Simulation summary

diffusion of the substitutional Zr–Al-vacancy pair along the Σ3 (111)[1$\bar{1}$0] STGB of CsCl-type IrAl was studied in RPBE (remark: not checked against measurements), where its segregation energy referenced to the identical defect in bulk IrAl (negative values favor segregation) equals -0.47 eV. diffusion of the Ir self-interstitial along the coincidence interface of IrAl(110) with O-terminated α-quartz SiO2(0001) (matched at 10:6 surface cells, rotated by 0°, SiO2 strained by 1.4% and -0.6%) was studied in RPBE (remark: the same calculation in r2SCAN missed its lab check; an idealized interface; metastable, as the host can rebuild around the defect), where its segregation energy referenced to the identical defect in bulk IrAl (negative values favor segregation) equals -5.46 eV.